formula  symmetry  case  method  remark  ⁶⁷Zn Fermi contact parameter a [MHz]  Zn-67 anisotropic HFCC A<sub>dip</sub> (A∥ = A<sub>iso</sub> + 2A_dip) [MHz]
ZnO (zinc(II) oxide)  -  cobalt dopant on a zinc site (Co<sub>Zn</sub>), charge +1, spin 2, about Cs symmetry, nucleus: Zn with 4 O at 1.96 to 2.02 Å, 3.24 Å from the atom with the most spin  DD-PBE0 on HSE06 geometries  the isotropic part lacks core polarization  0.27  0.28
InGaZnO<sub>4</sub> (indium gallium zinc oxide)  P2/m  native oxygen interstitial (O<sub>i</sub>), Ga and Zn ordered in rows, charge -1, spin 1/2, about Cs symmetry, nucleus: Zn with 5 O at 1.96 to 2.15 Å, 1.96 Å from the atom with the most spin, mean of 2 alike  HSE  this charge is never the stable one; the state is in doubt; the isotropic part lacks core polarization  -22.7  0.60